Relaxed structures from a DFT study of a free-standing (111) film of 6 cation layers cut from polar orthorhombic (Pca21) ZrO2; polar axis c, with 1 × (OH⁻ added on the positive face and H⁺ added on the negative face), doped with 2 Al for Zr and 1 O vacancy per 46 Å² cell

They can include metastable forms, forms that only their symmetry keeps from distorting, and reference structures, such as a clean host or a free molecule. Many lattices were held, and may come from another functional. Learned potentials proposed many of the starting structures, and made any amorphous part.

A film (2 Al, 2 H, 48 O and 22 Zr atoms), relaxed in r2SCAN+rVV10:
74
Lattice="7.1749 0 0 3.5716 6.3778 0 0 0 32.5" pbc="T T F"
H 0.356 0.422 7.016
O 1.21 0.903 7.12
O 3.819 2.274 7.679
O 9.705 6.135 7.686
Zr 2.141 1.789 8.532
Zr 5.356 1.408 8.566
O 6.63 2.99 8.602
Al 3.04 5.124 9.037
O 3.379 0.028 9.12
Al 6.46 4.665 9.146
O 9.222 3.725 9.464
O 4.722 4.815 9.594
O 6.06 0.062 10.138
O 4.385 2.099 10.5
O 1.529 1.356 10.58
O 7.023 4.534 10.882
Zr 3.443 0.387 11.346
Zr 8.728 3.305 11.523
Zr 5.138 3.664 11.559
Zr 7.155 0.244 11.788
O 3.209 4.495 11.891
O 6.86 2.268 12.205
O 5.414 5.742 12.402
O 5.007 0.214 12.595
O 2.729 1.971 12.743
O 8.076 4.045 13.522
O 5.055 3.394 13.617
O 7.159 0.254 13.963
Zr 6.938 2.441 14.366
Zr 8.835 5.675 14.47
Zr 3.46 2.207 14.638
Zr 5.146 5.343 14.57
O 3.245 0.099 14.755
O 3.261 4.271 15.189
O 5.343 1.398 15.334
O 1.454 2.153 15.461
O 6.321 3.99 15.737
O 4.517 6.04 16.522
O 8.633 5.43 16.578
O 3.532 2.252 16.914
Zr 3.33 4.437 17.329
Zr 1.666 1.335 17.436
Zr 5.134 0.985 17.498
O 6.834 2.103 17.647
Zr 7.042 4.239 17.626
O 6.827 6.293 18.16
O 8.904 3.421 18.296
O 5.029 4.135 18.422
O 9.913 6.02 18.687
O 4.542 1.652 19.484
O 1.481 1.101 19.561
O 7.097 4.272 19.877
Zr 3.328 0.089 20.279
Zr 5.237 3.327 20.403
Zr 8.689 3.031 20.527
O 3.232 4.12 20.607
Zr 10.621 6.285 20.559
O 6.816 1.923 21.136
O 5.295 5.447 21.24
O 8.617 6.092 21.355
O 2.787 1.658 21.681
O 5.052 3.155 22.505
O 8.064 3.685 22.468
O 10.689 6.335 22.837
Zr 6.895 2.067 23.344
Zr 8.781 5.448 23.3
Zr 5.026 4.987 23.356
Zr 3.291 1.967 23.586
O 6.752 6.03 23.644
O 5.157 1.083 24.093
O 3.152 4.112 24.075
O 1.431 1.735 24.331
O 6.141 3.617 24.716
H 6.638 3.908 25.484
